ωB97M-V/SMD//B3LYP-D4 predicts that the first transition state in the aqueous cleavage of the Ge-Cl bond of Ge(OH)3-Cl by HF (3 further explicit waters, etchant at 1 mol/L, associative path; at this point: Ge-F forms and H transfer) has a Ge-Cl Wiberg bond order (bond to the leaving group) of 0.77, an intrinsic atomic orbital charge on the central Ge of 1.61 e, an intrinsic atomic orbital charge on the leaving Cl of -0.41 e and a Ge-F Wiberg bond order (forming bond) of 0.18.
ωB97M-V/SMD//B3LYP-D4 predicts that the third transition state in the aqueous cleavage of the Ge-Cl bond of Ge(OH)3-Cl by water (3 further explicit waters, in pure water, associative path; at this point: Ge-Cl breaks) has a Ge-Cl Wiberg bond order (bond to the leaving group) of 0.27, an intrinsic atomic orbital charge on the central Ge of 1.70 e and an intrinsic atomic orbital charge on the leaving Cl of -0.72 e.